compound; symmetry; case; method; remark; result
Cu6Ag; Immm, No. 71; (112)-oriented surface; r²SCAN; -; surface formation energy 1.5 J m⁻²
Ti4GaSn; P-6m2, No. 187; -; r2SCAN+rVV10; the magnetic order is undecided; "largest atomic magnetic moment 0.34 Bohr magnetons; spontaneous magnetization 0.10 T; absolute value of the spin polarization at E_F 36 %"
olivine MgCoSiO4; -; -; r2SCAN+U; -; total magnetic moment per atom 0.0 Bohr magnetons per atom
AgOCN; P2_1/m, No. 11; -; optB86b-vdW; -; total magnetic moment per atom 0.0 Bohr magnetons per atom